When Ca₄Ni [#221] is calculated with HSE, the K0 is 24 GPa.